Computed values

## amorphous InGaZnO4 of low density (5.24 g/cm³), Ga atom (bonded to 4 O; 3.36 Å from the defect) at an O vacancy holding two H (charge +2; as one H on metal and a hydroxyl; the missing O was bonded to 2 Ga and 1 Zn; nearest metals Ga at 1.8 Å, Zn at 2.0 Å, Ga at 2.7 Å, Zn at 3.1 Å and Zn at 3.6 Å)
DFT-r2SCAN results
remark: not checked against measurements; a learned potential made the glass; without the cell's charged background, about 0.2 eV higher per unit of positive charge; with the core hole its sign may differ
initial-state Ga 1s core-level shift (CLS) from the mean Ga binding energy in the defect-free film: 0.19 eV
ΔEB(Ga 1s, initial state) with respect to the same site in the defect-free cell: 0.07 eV